wurtzite gallium nitride in P6₃mc, Mn–Sn defect pair (MnGa–SnGa), charge +1, spin 2, about C1 symmetry, nucleus: Ga with 4 N at 1.92 to 1.96 Å, 3.26 Å from the atom with the most spin | PBEsol on HSE06 geometries (remark: the isotropic part lacks core polarization) | gallium-69 contact hyperfine constant 23.5 MHz | b(⁶⁹Ga) (axial hf term, A∥ = a + 2b) 1.26 MHz